Computed values

According to PET-OMAD-S (machine-learned potential), tetragonal MgHgSe2 in P-4m2 has a formation energy of -0.70 eV per atom.